Calculated properties

Calculations on ZrPtS$_{3}$Se (Cm, no. 8) with r2SCAN+rVV10 yield an average distance from the Zr site to its 6 nearest neighbors of 2.598 Å. Calculations on SnZr2S2Se4 (C2) with r2SCAN+D3(BJ) yield an average distance from the Zr site to its 6 nearest neighbors of 2.657 Å. Calculations on Zr$_{3}$S$_{4}$Se$_{2}$ (C2/m, no. 12) with r2SCAN+D3(BJ) yield an average distance from the Zr site to its 6 nearest neighbors of 2.605 Å. Calculations on Zr4Se3S5 (Cm) with rVV10 yield an average distance from the Zr site to its 6 nearest neighbors of 2.639 Å. With hybrid DFT (HSE06), we obtain for Mg$_{2}$ZrO$_{4}$ (C2/m, no. 12) an average distance from the Zr site to its 6 nearest neighbors of 2.113 Å. Calculations on HfZr$_{2}$GeO$_{8}$ (C2/m, no. 12) with DFT (r2SCAN) yield an average distance from the Zr site to its 6 nearest neighbors of 2.094 Å. Calculations on SrZrP$_{2}$O$_{8}$ (C2/m, no. 12) with DFT (r2SCAN) yield an average distance from the Zr site to its 6 nearest neighbors of 2.083 Å. Calculations on ZrSn$_{3}$O$_{8}$ (Pmmm, no. 47) with DFT (r2SCAN) (remark: doubtful: two programs disagree under PBEsol) yield an average distance from the Zr site to its 6 nearest neighbors of 2.091 Å.